Computed values

formula  symmetry  system  method  result  lab value
CrNaSe2  R-3m  +4.5% [0001]/[1-100] shear strain  PBEsol  maximum local spin moment 2.793 μB; strain energy 3.717 meV atom⁻¹; shear stress 1.351 GPa  unstrained CrNaSe2 (R-3m): ordered moment 2.3 μB (for Cr, neutron diffraction)
AuAlCr4S8  F-43m  spins ferromagnetic  PBE  maximum local spin moment 2.909 μB  -